DFT (r2SCAN) gives monoclinic Bi1 Na2 O3 (C2/c, #15) a bulk modulus of 79 GPa.

the study of a defect in DD-RSH-CAM (on r2SCAN+rVV10's structures) gives Co at an interstitial site in triclinic S3 Sb16 Se21 (P-1, #2) a defect's donor level by DD-RSH-CAM, below the conduction-band bottom of 0.22 eV and a defect's deepest level by DD-RSH-CAM, from the nearer band edge of 0.41 eV.